| Compound | Case | Functional | Remark | Nuclear quadrupole coupling constant C_Q of ¹⁷O [MHz] | Electric field gradient asymmetry parameter |
|---|---|---|---|---|---|
| low-density amorphous InGaZnO₄ (5.53 g/cm³) | O atom (neighbours Zn at 1.88 Å (which has 3 O), Ga at 1.89 Å (4 O), Zn at 2.07 Å (4 O), Zn at 2.09 Å (4 O); 2.21 Å from the defect) at an O vacancy (charge +2; the missing O was bonded to 2 Ga and 3 Zn; nearest metals Zn at 2.1 Å, Ga at 2.2 Å, Zn at 2.4 Å, Zn at 2.4 Å and Ga at 2.8 Å) | LAK on r²SCAN geometries | such values missed their lab check; a learned potential made the glass; includes a lasting rearrangement of the glass | 1.73 | 0.76 |